Relaxed structures from a DFT study of these cases:
- a 2-atom Mg cluster on Si(100)-(2×1), with one H on each dimer atom
- a single Mg adatom on Si(100)-(2×1), with one H on each dimer atom
- a 3-atom Mg cluster on Si(100)-(2×1), with one H on each dimer atom
- a 4-atom Mg cluster on Si(100)-(2×1), with one H on each dimer atom
- a 5-atom Mg cluster on Si(100)-(2×1), with one H on each dimer atom
- a 6-atom Mg cluster on Si(100)-(2×1), with one H on each dimer atom

They can include metastable forms and reference structures, such as a clean host or a free molecule. Learned potentials proposed many of the starting structures, and made any amorphous part.

A slab (H24Mg5Si56), relaxed in r2SCAN+rVV10 with the first 32 atoms held:
85
Lattice="10.8715 0 0 0 10.8715 0 0 0 28.8" pbc="T T F"
H 0.804 0.807 2.006
H 6.238 0.805 2
H 1.911 1.913 2.006
H 7.349 1.916 2
H 3.522 3.525 2.006
H 8.956 3.523 2
H 4.629 4.631 2.006
H 10.066 4.633 2
H 0.802 6.241 2
H 6.24 6.243 2.006
H 7.347 7.349 2.006
H 1.913 7.351 2
H 3.52 8.959 2
H 8.958 8.961 2.006
H 4.631 10.069 2
H 10.064 10.067 2.006
Si -0.001 0.001 2.928
Si 5.434 0.001 2.928
Si 2.716 2.719 2.928
Si 8.152 2.719 2.928
Si -0.001 5.437 2.928
Si 5.434 5.437 2.928
Si 2.716 8.155 2.928
Si 8.152 8.155 2.928
Si 4.076 1.36 4.287
Si 9.511 1.36 4.287
Si 1.358 4.078 4.287
Si 6.793 4.078 4.287
Si 4.076 6.796 4.287
Si 9.511 6.796 4.287
Si 1.358 9.514 4.287
Si 6.793 9.514 4.287
Si 10.854 2.735 5.645
Si 8.169 5.421 5.645
Si 2.701 5.458 5.645
Si 0.019 8.139 5.645
Si 5.41 8.173 5.647
Si 2.734 10.849 5.647
Si 8.136 0.02 5.654
Si 5.453 2.703 5.654
Si 1.361 1.357 6.932
Si 4.073 4.084 6.941
Si 6.79 6.799 6.931
Si 9.518 9.512 6.941
Si 6.798 1.365 7.084
Si 9.527 4.092 7.062
Si 1.36 6.799 7.063
Si 4.059 9.497 7.081
Si 0.009 0.001 8.271
Si 2.703 2.728 8.258
Si 5.435 5.447 8.269
Si 8.158 8.143 8.257
Si 8.174 2.741 8.467
Si 0.013 5.449 8.473
Si 2.698 8.137 8.506
Si 5.423 10.861 8.458
Si 9.587 1.317 9.727
Si 4.01 1.418 9.698
Si 6.75 4.153 9.726
Si 6.85 9.449 9.7
Si 1.409 4.044 9.794
Si 4.131 6.731 9.794
Si 9.474 6.847 9.788
Si 1.292 9.568 9.798
Si 4.992 3.164 10.925
Si 8.597 10.431 10.926
Si 2.227 0.525 10.954
Si 0.506 2.219 10.976
Si 3.289 4.856 10.964
Si 7.653 5.944 10.973
Si 5.957 7.663 10.954
Si 10.285 8.724 10.962
Mg 0.191 5.642 12.016
H 5.35 2.788 12.328
Mg 2.51 7.955 12.289
H 8.222 10.788 12.33
H 2.617 0.18 12.366
H 0.141 2.57 12.392
H 2.995 5.134 12.413
H 8.008 5.581 12.388
H 5.609 8.048 12.367
H 10.552 8.416 12.409
Mg 1.272 6.605 14.74
Mg 1.781 9.618 14.862
Mg 4.153 7.587 14.95

A slab (H24Mg5Si56), relaxed in r2SCAN+rVV10 with the first 32 atoms held:
85
Lattice="10.8715 0 0 0 10.8715 0 0 0 28.8" pbc="T T F"
H 0.804 0.807 2.006
H 6.238 0.805 2
H 1.911 1.913 2.006
H 7.349 1.916 2
H 3.522 3.525 2.006
H 8.956 3.523 2
H 4.629 4.631 2.006
H 10.066 4.633 2
H 0.802 6.241 2
H 6.24 6.243 2.006
H 7.347 7.349 2.006
H 1.913 7.351 2
H 3.52 8.959 2
H 8.958 8.961 2.006
H 4.631 10.069 2
H 10.064 10.067 2.006
Si -0.001 0.001 2.928
Si 5.434 0.001 2.928
Si 2.716 2.719 2.928
Si 8.152 2.719 2.928
Si -0.001 5.437 2.928
Si 5.434 5.437 2.928
Si 2.716 8.155 2.928
Si 8.152 8.155 2.928
Si 4.076 1.36 4.287
Si 9.511 1.36 4.287
Si 1.358 4.078 4.287
Si 6.793 4.078 4.287
Si 4.076 6.796 4.287
Si 9.511 6.796 4.287
Si 1.358 9.514 4.287
Si 6.793 9.514 4.287
Si 8.139 0.015 5.644
Si 5.463 2.692 5.647
Si 10.843 2.737 5.641
Si 8.172 5.414 5.645
Si 2.694 5.461 5.648
Si 5.416 8.179 5.643
Si 2.737 10.852 5.645
Si 0.015 8.142 5.654
Si 1.333 1.341 6.919
Si 4.086 4.082 6.92
Si 6.8 6.806 6.923
Si 9.511 9.52 6.952
Si 6.807 1.356 7.069
Si 9.489 4.054 7.074
Si 1.357 6.803 7.082
Si 4.09 9.525 7.075
Si 2.689 2.728 8.208
Si 5.44 5.449 8.243
Si 10.851 0.019 8.294
Si 8.144 8.156 8.268
Si 10.846 5.43 8.448
Si 8.162 2.676 8.503
Si 2.734 8.168 8.473
Si 5.481 10.853 8.482
Si 3.99 1.429 9.687
Si 1.412 4.027 9.695
Si 6.733 4.134 9.714
Si 4.16 6.747 9.73
Si 9.434 6.829 9.72
Si 1.301 9.57 9.732
Si 9.506 1.216 9.843
Si 6.934 9.465 9.829
Si 2.203 0.509 10.945
Si 0.508 2.21 10.887
Si 4.883 3.262 10.887
Si 3.184 4.97 10.927
Si 10.341 8.654 10.895
H 6.599 1.449 10.96
Si 7.648 5.91 10.96
Si 5.968 7.625 10.975
Si 8.669 10.341 11.287
Mg 5.465 0.104 11.714
H 0.253 2.612 12.34
H 2.797 5.325 12.329
H 10.823 8.147 12.276
H 2.597 0.197 12.361
Mg 7.399 2.221 12.405
H 5.2 2.948 12.35
H 8.027 5.527 12.36
H 5.593 7.931 12.396
Mg 9.898 1.17 13.341
Mg 9.841 9.222 13.703
Mg 7.264 10.296 13.869

A slab (H24Mg5Si56), relaxed in r2SCAN+rVV10 with the first 32 atoms held:
85
Lattice="10.8715 0 0 0 10.8715 0 0 0 28.8" pbc="T T F"
H 0.804 0.807 2.006
H 6.238 0.805 2
H 1.911 1.913 2.006
H 7.349 1.916 2
H 3.522 3.525 2.006
H 8.956 3.523 2
H 4.629 4.631 2.006
H 10.066 4.633 2
H 0.802 6.241 2
H 6.24 6.243 2.006
H 7.347 7.349 2.006
H 1.913 7.351 2
H 3.52 8.959 2
H 8.958 8.961 2.006
H 4.631 10.069 2
H 10.064 10.067 2.006
Si -0.001 0.001 2.928
Si 5.434 0.001 2.928
Si 2.716 2.719 2.928
Si 8.152 2.719 2.928
Si -0.001 5.437 2.928
Si 5.434 5.437 2.928
Si 2.716 8.155 2.928
Si 8.152 8.155 2.928
Si 4.076 1.36 4.287
Si 9.511 1.36 4.287
Si 1.358 4.078 4.287
Si 6.793 4.078 4.287
Si 4.076 6.796 4.287
Si 9.511 6.796 4.287
Si 1.358 9.514 4.287
Si 6.793 9.514 4.287
Si 8.131 0.023 5.642
Si 5.458 2.696 5.644
Si 10.846 2.741 5.642
Si 8.175 5.413 5.645
Si 2.694 5.462 5.642
Si 0.022 8.133 5.645
Si 5.413 8.176 5.642
Si 2.739 10.85 5.644
Si 1.353 1.358 6.917
Si 4.077 4.083 6.916
Si 6.793 6.796 6.921
Si 9.511 9.515 6.922
Si 6.798 1.359 7.08
Si 9.513 4.077 7.085
Si 1.358 6.795 7.083
Si 4.076 9.509 7.079
Si 10.869 0.001 8.242
Si 2.712 2.725 8.222
Si 5.434 5.439 8.24
Si 8.153 8.154 8.24
Si 8.155 2.715 8.484
Si 0.001 5.435 8.484
Si 2.72 8.152 8.482
Si 5.44 10.867 8.472
Si 9.59 1.29 9.736
Si 4.002 1.431 9.692
Si 1.433 4.006 9.719
Si 6.722 4.149 9.722
Si 4.145 6.718 9.733
Si 9.439 6.866 9.725
Si 6.869 9.439 9.733
Si 1.285 9.581 9.723
Si 2.217 0.515 10.921
Si 4.917 3.216 10.922
Si 7.651 5.933 10.948
Si 5.946 7.637 10.942
Si 10.371 8.653 10.949
Si 8.67 10.361 10.946
Si 0.512 2.22 10.953
Si 3.217 4.927 10.953
H 2.736 0.011 12.277
H 0.147 2.6 12.35
H 5.429 2.73 12.286
H 8.021 5.562 12.349
H 5.538 8.045 12.342
H 8.255 10.763 12.344
H 2.843 5.293 12.351
H 10.744 8.283 12.35
Mg 6.424 1.224 13.71
Mg 4.116 9.76 13.706
Mg 3.305 2.004 14.037
Mg 1.175 10.617 14.165
Mg 5.568 4.141 14.28

A slab (H24Mg5Si56), relaxed in r2SCAN+rVV10 with the first 32 atoms held:
85
Lattice="10.8715 0 0 0 10.8715 0 0 0 28.8" pbc="T T F"
H 0.804 0.807 2.006
H 6.238 0.805 2
H 1.911 1.913 2.006
H 7.349 1.916 2
H 3.522 3.525 2.006
H 8.956 3.523 2
H 4.629 4.631 2.006
H 10.066 4.633 2
H 0.802 6.241 2
H 6.24 6.243 2.006
H 7.347 7.349 2.006
H 1.913 7.351 2
H 3.52 8.959 2
H 8.958 8.961 2.006
H 4.631 10.069 2
H 10.064 10.067 2.006
Si -0.001 0.001 2.928
Si 5.434 0.001 2.928
Si 2.716 2.719 2.928
Si 8.152 2.719 2.928
Si -0.001 5.437 2.928
Si 5.434 5.437 2.928
Si 2.716 8.155 2.928
Si 8.152 8.155 2.928
Si 4.076 1.36 4.287
Si 9.511 1.36 4.287
Si 1.358 4.078 4.287
Si 6.793 4.078 4.287
Si 4.076 6.796 4.287
Si 9.511 6.796 4.287
Si 1.358 9.514 4.287
Si 6.793 9.514 4.287
Si 8.128 0.018 5.644
Si 5.452 2.695 5.644
Si 10.85 2.746 5.639
Si 8.179 5.417 5.639
Si 2.691 5.458 5.643
Si 0.02 8.129 5.643
Si 5.415 8.18 5.643
Si 2.742 10.853 5.642
Si 1.363 1.37 6.914
Si 4.066 4.075 6.921
Si 6.803 6.801 6.915
Si 9.508 9.505 6.921
Si 6.788 1.355 7.08
Si 9.516 4.083 7.076
Si 1.355 6.794 7.083
Si 4.082 9.52 7.082
Si 10.869 0.007 8.208
Si 5.44 5.436 8.208
Si 2.708 2.725 8.259
Si 8.159 8.146 8.26
Si 5.435 0.001 8.498
Si 8.154 2.721 8.453
Si 10.869 5.435 8.489
Si 2.72 8.158 8.466
Si 9.582 1.288 9.688
Si 3.992 1.435 9.747
Si 6.721 4.149 9.688
Si 4.164 6.721 9.69
Si 6.869 9.43 9.748
Si 1.283 9.602 9.69
Si 1.413 4.007 9.761
Si 9.441 6.851 9.763
Si 0.483 2.195 10.946
Si 4.942 3.235 10.936
Si 3.243 4.931 10.915
Si 7.628 5.92 10.947
Si 10.364 8.681 10.916
Si 8.669 10.381 10.936
Si 2.194 0.505 10.95
Si 5.939 7.632 10.951
H 2.552 0.096 12.347
H 0.043 2.531 12.335
H 5.338 2.898 12.338
H 3.018 5.511 12.323
H 7.963 5.479 12.336
H 5.529 7.99 12.347
H 0.079 8.462 12.323
H 8.333 10.778 12.338
Mg 0.316 5.767 13.336
Mg 9 7.976 13.75
Mg 2.522 3.579 13.771
Mg 3.269 6.462 14.365
Mg 1.006 8.722 14.372

A slab (H24Mg5Si56), relaxed in r2SCAN+rVV10 with the first 32 atoms held:
85
Lattice="10.8715 0 0 0 10.8715 0 0 0 28.8" pbc="T T F"
H 0.804 0.807 2.006
H 6.238 0.805 2
H 1.911 1.913 2.006
H 7.349 1.916 2
H 3.522 3.525 2.006
H 8.956 3.523 2
H 4.629 4.631 2.006
H 10.066 4.633 2
H 0.802 6.241 2
H 6.24 6.243 2.006
H 7.347 7.349 2.006
H 1.913 7.351 2
H 3.52 8.959 2
H 8.958 8.961 2.006
H 4.631 10.069 2
H 10.064 10.067 2.006
Si -0.001 0.001 2.928
Si 5.434 0.001 2.928
Si 2.716 2.719 2.928
Si 8.152 2.719 2.928
Si -0.001 5.437 2.928
Si 5.434 5.437 2.928
Si 2.716 8.155 2.928
Si 8.152 8.155 2.928
Si 4.076 1.36 4.287
Si 9.511 1.36 4.287
Si 1.358 4.078 4.287
Si 6.793 4.078 4.287
Si 4.076 6.796 4.287
Si 9.511 6.796 4.287
Si 1.358 9.514 4.287
Si 6.793 9.514 4.287
Si 8.133 0.012 5.645
Si 5.445 2.699 5.644
Si 10.861 2.737 5.638
Si 8.171 5.427 5.637
Si 2.706 5.45 5.637
Si 0.013 8.145 5.637
Si 5.418 8.168 5.639
Si 2.729 10.858 5.639
Si 1.363 1.364 6.937
Si 4.073 4.075 6.943
Si 6.795 6.799 6.933
Si 9.512 9.513 6.944
Si 9.537 4.104 7.042
Si 1.376 6.815 7.037
Si 4.064 9.503 7.049
Si 6.771 1.338 7.062
Si 0.011 0.002 8.24
Si 5.434 5.444 8.234
Si 2.704 2.727 8.268
Si 8.162 8.137 8.26
Si 8.161 2.726 8.383
Si 0.038 5.474 8.434
Si 2.718 8.155 8.482
Si 5.399 10.838 8.455
Si 9.558 1.33 9.649
Si 6.762 4.124 9.644
Si 6.83 9.423 9.745
Si 3.989 1.391 9.758
Si 1.446 4.088 9.768
Si 4.178 6.709 9.783
Si 9.519 6.881 9.764
Si 1.272 9.608 9.791
Si 2.089 0.599 10.948
Si 0.406 2.309 10.875
Si 5.067 3.135 10.897
Si 3.388 4.816 10.939
Si 7.729 5.852 10.866
Si 10.251 8.812 10.94
Si 8.572 10.496 10.893
Mg 1.496 6.908 11.016
Si 6.024 7.539 10.952
Mg 5.313 10.709 11.806
H 10.788 2.8 12.25
Mg 10.445 5.046 12.248
H 8.206 5.369 12.246
H 8.173 0.019 12.291
H 5.469 2.749 12.295
H 2.365 0.274 12.397
H 3.033 5.154 12.364
H 5.714 7.826 12.395
H 10.567 8.469 12.378
Mg 3.179 8.818 12.683
Mg 1.202 6.9 14.09

A slab (H24Mg5Si56), relaxed in r2SCAN+rVV10 with the first 32 atoms held:
85
Lattice="10.8715 0 0 0 10.8715 0 0 0 28.8" pbc="T T F"
H 0.804 0.807 2.006
H 6.238 0.805 2
H 1.911 1.913 2.006
H 7.349 1.916 2
H 3.522 3.525 2.006
H 8.956 3.523 2
H 4.629 4.631 2.006
H 10.066 4.633 2
H 0.802 6.241 2
H 6.24 6.243 2.006
H 7.347 7.349 2.006
H 1.913 7.351 2
H 3.52 8.959 2
H 8.958 8.961 2.006
H 4.631 10.069 2
H 10.064 10.067 2.006
Si -0.001 0.001 2.928
Si 5.434 0.001 2.928
Si 2.716 2.719 2.928
Si 8.152 2.719 2.928
Si -0.001 5.437 2.928
Si 5.434 5.437 2.928
Si 2.716 8.155 2.928
Si 8.152 8.155 2.928
Si 4.076 1.36 4.287
Si 9.511 1.36 4.287
Si 1.358 4.078 4.287
Si 6.793 4.078 4.287
Si 4.076 6.796 4.287
Si 9.511 6.796 4.287
Si 1.358 9.514 4.287
Si 6.793 9.514 4.287
Si 8.133 0.012 5.636
Si 5.445 2.7 5.637
Si 10.859 2.739 5.645
Si 8.172 5.425 5.645
Si 2.704 5.453 5.638
Si 0.015 8.142 5.638
Si 5.421 8.165 5.638
Si 2.727 10.859 5.638
Si 1.359 1.36 6.944
Si 4.071 4.074 6.934
Si 6.793 6.796 6.944
Si 9.508 9.51 6.932
Si 6.769 1.335 7.043
Si 1.369 6.806 7.049
Si 4.058 9.496 7.039
Si 9.533 4.099 7.064
Si 5.424 5.433 8.234
Si 10.867 10.861 8.234
Si 2.732 2.71 8.259
Si 8.143 8.172 8.256
Si 8.144 2.71 8.388
Si 5.398 10.836 8.437
Si 0.033 5.47 8.454
Si 2.717 8.154 8.479
Si 9.542 1.31 9.65
Si 1.45 4.044 9.747
Si 6.744 4.107 9.651
Si 9.476 6.89 9.741
Si 3.987 1.355 9.761
Si 4.161 6.695 9.781
Si 6.79 9.427 9.759
Si 1.256 9.596 9.782
Si 2.059 0.617 10.929
Si 0.376 2.299 10.888
Si 5.02 3.134 10.873
Si 3.333 4.842 10.944
Si 7.734 5.815 10.886
Si 6.052 7.5 10.928
Si 10.275 8.769 10.945
Si 8.57 10.457 10.871
Mg 3.913 9.354 11.007
Mg 0.057 5.507 11.815
H 8.085 0.067 12.248
H 5.502 2.648 12.249
Mg 5.803 0.364 12.269
H 10.851 2.697 12.288
H 8.14 5.421 12.284
H 2.407 0.282 12.36
H 3.046 5.18 12.387
H 5.719 7.847 12.36
H 10.607 8.479 12.387
Mg 2.109 7.516 12.632
Mg 4.053 9.474 14.067

A slab (H24Mg5Si56), relaxed in r2SCAN+rVV10 with the first 32 atoms held:
85
Lattice="10.8715 0 0 0 10.8715 0 0 0 28.8" pbc="T T F"
H 0.804 0.807 2.006
H 6.238 0.805 2
H 1.911 1.913 2.006
H 7.349 1.916 2
H 3.522 3.525 2.006
H 8.956 3.523 2
H 4.629 4.631 2.006
H 10.066 4.633 2
H 0.802 6.241 2
H 6.24 6.243 2.006
H 7.347 7.349 2.006
H 1.913 7.351 2
H 3.52 8.959 2
H 8.958 8.961 2.006
H 4.631 10.069 2
H 10.064 10.067 2.006
Si -0.001 0.001 2.928
Si 5.434 0.001 2.928
Si 2.716 2.719 2.928
Si 8.152 2.719 2.928
Si -0.001 5.437 2.928
Si 5.434 5.437 2.928
Si 2.716 8.155 2.928
Si 8.152 8.155 2.928
Si 4.076 1.36 4.287
Si 9.511 1.36 4.287
Si 1.358 4.078 4.287
Si 6.793 4.078 4.287
Si 4.076 6.796 4.287
Si 9.511 6.796 4.287
Si 1.358 9.514 4.287
Si 6.793 9.514 4.287
Si 8.137 0.017 5.644
Si 5.464 2.69 5.644
Si 10.845 2.738 5.64
Si 8.174 5.413 5.643
Si 2.694 5.46 5.645
Si 5.414 8.181 5.64
Si 2.736 10.852 5.642
Si 0.016 8.142 5.65
Si 1.34 1.345 6.921
Si 4.085 4.078 6.915
Si 6.799 6.807 6.917
Si 9.515 9.522 6.949
Si 6.803 1.355 7.072
Si 9.493 4.055 7.076
Si 1.357 6.801 7.078
Si 4.085 9.525 7.072
Si 2.702 2.72 8.211
Si 5.439 5.448 8.227
Si 10.854 0.019 8.287
Si 8.15 8.154 8.259
Si 10.85 5.431 8.446
Si 8.165 2.674 8.497
Si 2.729 8.166 8.465
Si 5.473 10.852 8.474
Si 3.993 1.423 9.706
Si 1.419 4.023 9.688
Si 6.729 4.139 9.698
Si 4.157 6.738 9.713
Si 9.431 6.832 9.723
Si 1.298 9.574 9.73
Si 9.511 1.206 9.836
Si 6.926 9.449 9.807
Si 2.197 0.505 10.95
Si 0.511 2.203 10.878
Si 4.887 3.271 10.879
Si 3.187 4.968 10.919
Si 7.637 5.911 10.946
Si 10.336 8.668 10.892
H 6.635 1.482 10.961
Si 5.953 7.618 10.956
Si 8.657 10.345 11.278
Mg 5.576 0.092 11.687
H 0.253 2.631 12.322
H 5.236 2.978 12.342
H 2.802 5.333 12.317
H 8.013 5.525 12.348
H 10.808 8.154 12.276
H 2.573 0.186 12.365
Mg 7.361 2.294 12.417
H 5.58 7.937 12.373
Mg 9.905 1.162 13.266
Mg 9.753 9.198 13.655
Mg 7.314 10.513 13.964

A slab (H24Mg5Si56), relaxed in r2SCAN+rVV10 with the first 32 atoms held:
85
Lattice="10.8715 0 0 0 10.8715 0 0 0 28.8" pbc="T T F"
H 0.804 0.807 2.006
H 6.238 0.805 2
H 1.911 1.913 2.006
H 7.349 1.916 2
H 3.522 3.525 2.006
H 8.956 3.523 2
H 4.629 4.631 2.006
H 10.066 4.633 2
H 0.802 6.241 2
H 6.24 6.243 2.006
H 7.347 7.349 2.006
H 1.913 7.351 2
H 3.52 8.959 2
H 8.958 8.961 2.006
H 4.631 10.069 2
H 10.064 10.067 2.006
Si -0.001 0.001 2.928
Si 5.434 0.001 2.928
Si 2.716 2.719 2.928
Si 8.152 2.719 2.928
Si -0.001 5.437 2.928
Si 5.434 5.437 2.928
Si 2.716 8.155 2.928
Si 8.152 8.155 2.928
Si 4.076 1.36 4.287
Si 9.511 1.36 4.287
Si 1.358 4.078 4.287
Si 6.793 4.078 4.287
Si 4.076 6.796 4.287
Si 9.511 6.796 4.287
Si 1.358 9.514 4.287
Si 6.793 9.514 4.287
Si 8.138 0.02 5.646
Si 5.46 2.7 5.643
Si 10.852 2.733 5.645
Si 8.17 5.409 5.645
Si 2.698 5.455 5.648
Si 0.014 8.146 5.645
Si 5.415 8.175 5.639
Si 2.728 10.861 5.636
Si 1.358 1.359 6.936
Si 4.078 4.068 6.931
Si 6.795 6.796 6.925
Si 9.52 9.529 6.947
Si 4.087 9.54 7.048
Si 6.803 1.367 7.069
Si 9.487 4.044 7.076
Si 1.352 6.803 7.07
Si 5.439 5.432 8.244
Si 8.151 8.156 8.243
Si 10.853 0.04 8.283
Si 2.756 2.677 8.255
Si 10.841 5.424 8.431
Si 2.72 8.195 8.436
Si 5.462 0.002 8.453
Si 8.149 2.686 8.527
Si 1.42 4.017 9.649
Si 4.133 6.764 9.675
Si 9.421 6.827 9.698
Si 6.93 9.511 9.747
Si 1.299 9.6 9.712
Si 4.086 1.397 9.809
Si 6.713 4.136 9.776
Si 9.514 1.229 9.864
Si 0.55 2.211 10.885
Si 4.796 3.344 10.916
Si 3.114 5.046 10.9
Si 5.952 7.657 10.872
Si 10.357 8.642 10.855
Si 2.232 0.5 10.962
Si 7.64 5.943 10.961
Si 8.64 10.351 11.23
Mg 7.008 1.971 12.016
Mg 5.53 10.368 12.101
H 0.002 8.155 12.225
H 0.314 2.715 12.312
H 2.715 5.42 12.292
H 5.561 8.071 12.291
H 2.563 0.136 12.383
H 5.137 3.059 12.371
H 8 5.629 12.378
Mg 9.602 1.654 13.083
Mg 10.298 9.761 13.426
Mg 7.65 10.506 14.122
H 8.914 9.053 14.39

A slab (H24Mg5Si56), relaxed in PBEsol with the first 32 atoms held:
85
Lattice="10.8715 0 0 0 10.8715 0 0 0 28.8" pbc="T T F"
H 0.804 0.807 2.006
H 6.238 0.805 2
H 1.911 1.913 2.006
H 7.349 1.916 2
H 3.522 3.525 2.006
H 8.956 3.523 2
H 4.629 4.631 2.006
H 10.066 4.633 2
H 0.802 6.241 2
H 6.24 6.243 2.006
H 7.347 7.349 2.006
H 1.913 7.351 2
H 3.52 8.959 2
H 8.958 8.961 2.006
H 4.631 10.069 2
H 10.064 10.067 2.006
Si -0.001 0.001 2.928
Si 5.434 0.001 2.928
Si 2.716 2.719 2.928
Si 8.152 2.719 2.928
Si -0.001 5.437 2.928
Si 5.434 5.437 2.928
Si 2.716 8.155 2.928
Si 8.152 8.155 2.928
Si 4.076 1.36 4.287
Si 9.511 1.36 4.287
Si 1.358 4.078 4.287
Si 6.793 4.078 4.287
Si 4.076 6.796 4.287
Si 9.511 6.796 4.287
Si 1.358 9.514 4.287
Si 6.793 9.514 4.287
Si 8.128 0.013 5.638
Si 5.446 2.695 5.638
Si 10.854 2.746 5.637
Si 8.179 5.421 5.637
Si 2.689 5.455 5.633
Si 0.016 8.127 5.633
Si 5.422 8.179 5.642
Si 2.742 10.86 5.642
Si 1.363 1.377 6.921
Si 4.058 4.073 6.915
Si 6.81 6.801 6.921
Si 9.507 9.496 6.915
Si 6.78 1.347 7.059
Si 9.52 4.087 7.064
Si 1.351 6.789 7.061
Si 4.093 9.531 7.069
Si 5.432 5.434 8.184
Si 10.867 10.87 8.183
Si 2.708 2.734 8.266
Si 8.167 8.146 8.266
Si 8.148 2.715 8.397
Si 2.719 8.157 8.403
Si 5.441 0.008 8.496
Si -0.001 5.437 8.475
Si 9.537 1.264 9.632
Si 6.698 4.104 9.632
Si 4.148 6.74 9.635
Si 1.302 9.586 9.635
Si 3.999 1.447 9.747
Si 6.881 9.437 9.747
Si 1.414 4.027 9.788
Si 9.461 6.853 9.787
Si 0.467 2.139 10.833
Si 7.573 5.905 10.834
Si 2.191 0.496 10.89
Si 4.923 3.256 10.92
Si 3.275 4.969 10.878
Si 5.929 7.629 10.89
Si 10.402 8.713 10.878
Si 8.69 10.362 10.92
Mg 10.806 5.376 12.133
H 2.494 0.118 12.328
H 0.064 2.456 12.275
H 5.338 2.942 12.34
H 2.993 5.51 12.297
H 7.891 5.503 12.275
H 5.553 7.932 12.328
H 0.072 8.431 12.296
H 8.375 10.776 12.34
Mg 2.349 2.959 12.889
Mg 8.386 7.792 12.887
Mg 2.025 5.391 14.504
Mg 10.818 7.468 14.504

A slab (H24Mg5Si56), relaxed in rev-vdW-DF2 with the first 32 atoms held:
85
Lattice="10.8715 0 0 0 10.8715 0 0 0 28.8" pbc="T T F"
H 0.804 0.807 2.006
H 6.238 0.805 2
H 1.911 1.913 2.006
H 7.349 1.916 2
H 3.522 3.525 2.006
H 8.956 3.523 2
H 4.629 4.631 2.006
H 10.066 4.633 2
H 0.802 6.241 2
H 6.24 6.243 2.006
H 7.347 7.349 2.006
H 1.913 7.351 2
H 3.52 8.959 2
H 8.958 8.961 2.006
H 4.631 10.069 2
H 10.064 10.067 2.006
Si -0.001 0.001 2.928
Si 5.434 0.001 2.928
Si 2.716 2.719 2.928
Si 8.152 2.719 2.928
Si -0.001 5.437 2.928
Si 5.434 5.437 2.928
Si 2.716 8.155 2.928
Si 8.152 8.155 2.928
Si 4.076 1.36 4.287
Si 9.511 1.36 4.287
Si 1.358 4.078 4.287
Si 6.793 4.078 4.287
Si 4.076 6.796 4.287
Si 9.511 6.796 4.287
Si 1.358 9.514 4.287
Si 6.793 9.514 4.287
Si 8.129 0.017 5.657
Si 5.45 2.695 5.657
Si 10.852 2.745 5.65
Si 8.178 5.419 5.65
Si 2.691 5.457 5.655
Si 0.018 8.129 5.655
Si 5.417 8.179 5.654
Si 2.741 10.855 5.654
Si 1.365 1.372 6.938
Si 4.064 4.073 6.946
Si 6.806 6.803 6.938
Si 9.507 9.503 6.946
Si 6.788 1.355 7.099
Si 9.519 4.086 7.093
Si 1.355 6.793 7.102
Si 4.082 9.52 7.098
Si -0.001 0.007 8.241
Si 5.44 5.437 8.241
Si 2.707 2.725 8.299
Si 8.16 8.145 8.299
Si 5.434 0 8.527
Si 8.156 2.723 8.475
Si 10.868 5.435 8.521
Si 2.72 8.158 8.49
Si 9.577 1.294 9.724
Si 6.727 4.143 9.724
Si 4.158 6.726 9.728
Si 1.287 9.596 9.728
Si 4 1.431 9.791
Si 1.409 4.015 9.812
Si 9.449 6.847 9.814
Si 6.864 9.438 9.792
Si 2.2 0.496 11.004
Si 0.48 2.192 10.995
Si 4.954 3.233 10.987
Si 3.248 4.937 10.971
Si 7.625 5.918 10.996
Si 5.929 7.637 11.005
Si 10.37 8.686 10.972
Si 8.666 10.392 10.986
H 2.552 0.084 12.413
H 0.039 2.533 12.397
H 5.348 2.898 12.404
H 3.031 5.492 12.391
H 7.965 5.474 12.398
H 5.517 7.99 12.413
H 0.057 8.475 12.392
H 8.332 10.786 12.404
Mg 0.308 5.753 13.09
Mg 2.404 3.424 13.884
Mg 8.845 7.848 13.864
Mg 3.235 6.371 14.529
Mg 0.912 8.682 14.536

A slab (H24Mg5Si56), relaxed in PBEsol with the first 32 atoms held:
85
Lattice="10.8715 0 0 0 10.8715 0 0 0 28.8" pbc="T T F"
H 0.804 0.807 2.006
H 6.238 0.805 2
H 1.911 1.913 2.006
H 7.349 1.916 2
H 3.522 3.525 2.006
H 8.956 3.523 2
H 4.629 4.631 2.006
H 10.066 4.633 2
H 0.802 6.241 2
H 6.24 6.243 2.006
H 7.347 7.349 2.006
H 1.913 7.351 2
H 3.52 8.959 2
H 8.958 8.961 2.006
H 4.631 10.069 2
H 10.064 10.067 2.006
Si -0.001 0.001 2.928
Si 5.434 0.001 2.928
Si 2.716 2.719 2.928
Si 8.152 2.719 2.928
Si -0.001 5.437 2.928
Si 5.434 5.437 2.928
Si 2.716 8.155 2.928
Si 8.152 8.155 2.928
Si 4.076 1.36 4.287
Si 9.511 1.36 4.287
Si 1.358 4.078 4.287
Si 6.793 4.078 4.287
Si 4.076 6.796 4.287
Si 9.511 6.796 4.287
Si 1.358 9.514 4.287
Si 6.793 9.514 4.287
Si 8.135 0.013 5.642
Si 5.446 2.702 5.641
Si 10.857 2.739 5.633
Si 8.171 5.423 5.633
Si 2.705 5.452 5.634
Si 0.014 8.144 5.635
Si 5.419 8.166 5.632
Si 2.727 10.859 5.632
Si 1.356 1.363 6.925
Si 4.073 4.081 6.938
Si 6.792 6.792 6.923
Si 9.515 9.513 6.939
Si 9.53 4.097 7.041
Si 1.374 6.813 7.039
Si 4.065 9.504 7.033
Si 6.775 1.342 7.054
Si 0.01 0.004 8.236
Si 2.697 2.727 8.24
Si 5.435 5.445 8.235
Si 8.159 8.132 8.235
Si 8.159 2.723 8.388
Si 0.029 5.466 8.43
Si 5.404 10.841 8.431
Si 2.722 8.159 8.462
Si 6.754 4.119 9.648
Si 9.554 1.32 9.653
Si 3.986 1.393 9.708
Si 1.44 4.066 9.74
Si 9.496 6.876 9.736
Si 6.83 9.421 9.704
Si 4.161 6.718 9.761
Si 1.28 9.594 9.761
Si 2.119 0.588 10.906
Si 0.421 2.284 10.862
Si 5.045 3.12 10.876
Si 3.366 4.812 10.9
Si 7.703 5.867 10.854
Mg 1.455 6.863 10.856
Si 6.011 7.567 10.915
Si 10.256 8.787 10.901
Si 8.564 10.47 10.874
Mg 5.375 10.787 11.752
Mg 10.434 5.031 12.106
H 5.434 2.697 12.282
H 10.844 2.756 12.263
H 2.96 5.202 12.32
H 8.17 5.419 12.257
H 10.628 8.402 12.337
Mg 3.226 8.759 12.309
H 8.136 10.854 12.281
H 2.441 0.25 12.358
H 5.686 7.892 12.365
Mg 1.272 6.907 13.907
